Computed values

We ran r2SCAN meta-GGA on Li2Bi2O2SSe in P4mm (remark: doubtful: it includes the strain energy of another functional's geometry) and found that its ΔH_f is -1.21 eV/atom. When Ga₆NbTi in P4/mmm, tetragonal (at the lattice parameters of TiNbAl₆) is calculated with r2SCAN meta-GGA, the mean nearest-neighbor separation is 2.704 Å and the ⟨d⟩ from the Ga site to its 12 NNs is 2.819 Å. We ran MACE-MPA-0 (machine-learned potential) on Ga2BAlN3As in Pm (remark: doubtful: the cell and its end members may not have kept one structure) and found that its energy relative to the composition-weighted average of Ga₃AlN₃As and B₃AlN₃As in their Pm forms is -24.15 meV atom⁻¹. When Al₂GaInP₄ in I4̄, tetragonal is calculated with B1WC, the energy relative to the composition-weighted average of InAlP₂ and GaAlP₂ in their I4̄2d forms is 7.055 meV atom⁻¹. When Zn₄As₂IBr in I4̄, tetragonal (+1.6% (100) biaxial strain) is calculated with DFT-LDA, the mean atomic volume is 25.1 Å3/atom. When IrSr₂H₅ in I4mm, tetragonal (under uniaxial strain of +3.6% in the [001] direction) is calculated with mBEEF, the theoretical band gap E_g is 0.98 eV. We ran HSE06 hybrid DFT on KNaLi2Te2 in P4mm and found that its volumetric mass density is 3.308 g cm⁻³, its mean nearest-neighbor separation is 3.021 Å, its cell parameter a is 4.686 Å, its unit-cell parameter c is 7.570 Å and its ⟨d⟩ from the Te site to its 4 NNs is 2.826 Å. When TiNiCuAl in F-43m (-1% biaxial strain in the (001) plane) is calculated with HSE06 hybrid DFT (remark: without LO-TO splitting), the highest phonon wavenumber at q = 0 (without LO–TO splitting) is 319 cm-1. When CdMg₂CaO₄ in Cmmm, orthorhombic is calculated with r2SCAN+D3(BJ)-ATM (remark: without LO-TO splitting), the highest phonon wavenumber at q = 0 (without LO–TO splitting) is 592 cm-1. We ran GGA-PBEsol on Li₃Ca₂ in P3̄m1, trigonal and found that its product of resistivity and electron mean free path along the c direction is 13.54 10⁻¹⁶ Ω m². When AlTa₄Ge in I422, tetragonal is calculated with GGA-PBEsol (remark: without LO-TO splitting), the highest phonon wavenumber at q = 0 (without LO–TO splitting) is 425 cm-1. When Ca₂Ba₂P₂O in I4/mmm, tetragonal is calculated with r2SCAN meta-GGA, the ΔH_f is -1.91 eV/atom. We ran HSE06 hybrid DFT on GaLaSiN in P4/nmm, tetragonal and found that its mean atomic volume is 17.8 Å3/atom. When AlCdAsSe in R3m, rhombohedral (-3% (0001) biaxial strain) is calculated with GGA-PBEsol, the strain energy per atom is 16.97 meV atom⁻¹ and the mean biaxial stress (tension positive) is -3.691 GPa. When Sc2HfN in Immm (+2.4% biaxial strain in the (001) plane) is calculated with PET-OMat-S (machine-learned potential) (remark: without LO-TO splitting), the highest phonon wavenumber at q = 0 (without LO–TO splitting) is 475 cm-1. When AgRuTi₄ in P4/mmm, tetragonal is calculated with GGA-PBEsol, the ΔH_f is -0.29 eV/atom. We ran r2SCAN meta-GGA on PbSn₂SiO₈ in C2/m, monoclinic and found that its electron effective mass m* is 0.22 m0. We ran PBEsol+D3(BJ) on CuF₃ in C2/m, monoclinic (-1.6% (001) biaxial strain) and found that its magnetization M is 0.50 μ_B/atom. When Mg₄KP₃ in P4/mmm, tetragonal is calculated with PET-MAD-S 1.6+D3(BJ) (machine-learned potential), the VRH shear modulus G is 18.14 GPa, the Hill Young's modulus E_H is 45.92 GPa, the elastic constant C11 is 102.0 GPa, the elastic constant C12 is 16.34 GPa, the elastic constant C13 is 7.32 GPa and the elastic constant C33 is 48.84 GPa. When TiRu2RhAl2 in Cmmm (+1.2% uniaxial strain along [010]) is calculated with TM, the density of states within about 0.2 eV of the Fermi energy is 0.389 states/eV per atom. We ran r2SCAN meta-GGA on GaCu₂Ti in P4/mmm, tetragonal and found that its mean atomic volume is 13.6 Å3/atom. We ran AM05 on zinc-blende BeSe in F4̄3m, cubic (+2.4% biaxial (111) strain at constant perpendicular cell length) and found that its theoretical band gap E_g is 2.54 eV. When unstrained BeSe (F-43m) is measured, the band gap is 4.2 eV. We ran HSE06 hybrid DFT on Y₂BaO₄ in Fd3̄m, cubic and found that its transverse acoustic velocity v_T in polycrystalline form is 2.689 km s⁻¹ and its Debye characteristic temperature from elastic data is 346.8 K. We ran HSE06 hybrid DFT on B11 AuTi (under uniaxial strain of +2.4% in the [001] direction) and found that its lowest optical phonon frequency at Γ (imaginary shown as negative) is 102.3 cm-1.